Simulation summary

Formula & Symmetry & System & experimental value & Method & Remark & Result \\
\hline
Sc$_{2}$H$_{2}$ClBr$_{3}$ & P3m1 & - & - & HISS & - & calculated energy band gap 4.24 eV \\
GaSb$_{3}$SeTe$_{5}$ & Pm & - & - & rVV10 & - & volume 32.1 Å³/atom \\
ScTiAg & P4/nmm & - & - & PBEsol+DMFT & - & calculated energy band gap 0.00 eV \\
Be$_{2}$C$_{3}$ & Pnnm & +2.4% uniaxial strain parallel to [010] & - & AK13 & - & one-third of the trace of the high-frequency dielectric tensor 6.725; static refractive index n(0) averaged over directions 2.593 \\
Ge$_{3}$Sn & R3m & - & - & HISS & - & calculated energy band gap 0.00 eV \\
TaC & Cmcm & on the lattice of TaB & - & DFT-PBEsol & - & frequency of the lowest Γ-point optical mode (negative values denote imaginary frequencies) -100.8 cm⁻¹ \\
Sr2Mg4Pt2SnPb & Amm2 & - & - & PET-MAD-S 1.6 (machine-learned potential) & - & polycrystalline shear wave velocity 1.764 km/s; Θ$_{D}$ (elastic) 201.5 K \\
NaNiO2 & P21/c & - & - & HSE12s & - & net magnetization 0.25 μ_B/atom \\
GaS & P6$_{3}$/mmc & initially NiAs-type & GaS (hexagonal (lamellar), P63/mmc): density = 3.86 g/cm³ & r2SCAN+D3(BJ) & - & theoretical density 4.781 g/cm³; mean NN distance 2.611 Å; a-axis length 3.562 Å; unit cell dimension c 6.434 Å; closest interatomic contact involving gallium 2.611 Å \\
MgCu$_{2}$In & P4/mmm & - & - & DFT-PBEsol & - & E$_{f}$ -0.04 eV/atom \\
ScSi$_{2}$NbO$_{8}$ & I-4m2 & - & - & PET-OMat-S (machine-learned potential) & - & VRH shear modulus G 98.45 GPa; E$_{VRH}$ 254.9 GPa; elastic stiffness coefficient c$_{11}$ 370.5 GPa; elastic stiffness coefficient c$_{12}$ 67.93 GPa; elastic stiffness coefficient c$_{13}$ 142.4 GPa; elastic stiffness coefficient c$_{33}$ 444.9 GPa \\
VCo2Zn & P4/mmm & - & - & DFT-PBEsol & - & E$_{f}$ -0.17 eV/atom \\
MgTa2O6 & P42/mnm & -1.5% biaxial strain in the (001) plane & - & PET-OMat-S+D3(BJ) (machine-learned potential) & - & strain energy 5.595 meV per atom; direction-averaged in-plane stress σ$_{ip}$ (positive for tension) -5.249 GPa \\
Zr2VMo3N6 & P312 & - & - & PET-OMat-S (machine-learned potential) & - & frequency of the lowest Γ-point optical mode (negative values denote imaginary frequencies) 103.2 cm⁻¹ \\
CaMnF$_{6}$ & R-3m & - & - & DFT-r2SCAN & - & volume 11.5 Å³/atom \\
Ba2AuO2I & R-3m & - & - & DFT-r2SCAN & - & a-axis length 4.381 Å; unit cell dimension c 31.24 Å; theoretical density 6.049 g/cm³; mean NN distance 2.474 Å; average bond length from Ba to its 3 closest atoms 2.592 Å \\
Rb$_{4}$IBr$_{3}$F$_{4}$ & Amm2 & - & - & rSCAN & doubtful: it includes the strain energy of another functional's geometry & E$_{mix}$ (ref. RbBrF and RbIF, both I4/mmm) -4.861 meV per atom \\
Hf$_{2}$TiC$_{3}$ & I4/mmm & - & - & DFT-r2SCAN & - & volume 11.8 Å³/atom \\
Ca$_{2}$Sc$_{2}$O$_{5}$ & P4/mmm & - & - & DFT-PBEsol & - & E$_{f}$ -3.16 eV/atom \\
Sc4Au3Tl & R-3m & at 3 GPa & - & DFT-r2SCAN & - & frequency of the lowest Γ-point optical mode (negative values denote imaginary frequencies) 22.81 cm⁻¹ \\
LiYS$_{2}$ & R3m & - & - & PET-OMat-S (machine-learned potential) & doubtful: the cell is unstable against strain in DFT & elastic stiffness coefficient c$_{11}$ 99.52 GPa; elastic stiffness coefficient c$_{12}$ 28.14 GPa; elastic stiffness coefficient c$_{13}$ 9.13 GPa; elastic stiffness coefficient c$_{33}$ 85.80 GPa; elastic stiffness coefficient c$_{44}$ -32.43 GPa \\
IrPtSi & F-43m & - & - & DFT-r2SCAN & - & volume 15.0 Å³/atom \\
PdPbF6 & R-3m & - & - & GW (G0W0 from r2SCAN) & - & calculated lowest direct band-gap energy E$_{dir}$ 4.574 eV \\
BaCa$_{3}$S$_{4}$ & P4/mmm & - & - & DFT-PBEsol & - & elastic stiffness coefficient c$_{33}$ 125.7 GPa; elastic stiffness coefficient c$_{44}$ 26.38 GPa; ν$_{H}$ 0.243; v$_{L}$ (polycrystal) 5.627 km/s; polycrystalline shear wave velocity 3.277 km/s; Θ$_{D}$ (elastic) 369.6 K \\
Pb$_{3}$CdTe$_{2}$S$_{2}$ & Pmmm & - & - & DFT-r2SCAN & - & average bond length from Te to its 6 closest atoms 3.092 Å \\
ScSbSe & I4/mmm & - & - & PET-OMat-S (machine-learned potential) & - & elastic stiffness coefficient c$_{44}$ 19.32 GPa; ν$_{H}$ 0.297; v$_{L}$ (polycrystal) 4.407 km/s; polycrystalline shear wave velocity 2.370 km/s; Θ$_{D}$ (elastic) 275.0 K \\
Hf$_{2}$TiSiC$_{4}$ & P3m1 & 8 GPa & - & DFT-HSE06 & - & volume change -4.244 % \\
LuIn$_{3}$C$_{6}$N$_{12}$ & R3 & - & - & PET-MAD-S 1.6 (machine-learned potential) & - & polycrystalline shear wave velocity 2.657 km/s; Θ$_{D}$ (elastic) 365.3 K \\
InAlGa2As4 & Cm, #8 & - & - & DFT-PBEsol & - & E$_{mix}$ (ref. InAl$_{3}$As$_{4}$ and InGa$_{3}$As$_{4}$, both Cm) 1.697 meV per atom \\
Mn7Ir & I4/mmm & - & - & SevenNet-0 (machine-learned potential) & - & elastic stiffness coefficient c$_{44}$ 143.3 GPa; ν$_{H}$ 0.433; v$_{L}$ (polycrystal) 6.876 km/s; polycrystalline shear wave velocity 2.360 km/s; Θ$_{D}$ (elastic) 359.7 K \\
CoPt$_{3}$ & I4/mmm & - & - & DFT-PBEsol & - & electronic density of states near the Fermi level (within about 0.2 eV) 1.269 states/eV per atom; average electron speed at the Fermi level 3.217 10⁵ m/s; spin polarization near the Fermi level -19.73 %; VRH shear modulus G 103.2 GPa; E$_{VRH}$ 274.2 GPa; elastic stiffness coefficient c$_{11}$ 359.9 GPa \\
CaAuGe & P6$_{3}$/mmc & - & - & MACE-MPA-0 (machine-learned potential) & - & E$_{f}$ -0.68 eV/atom \\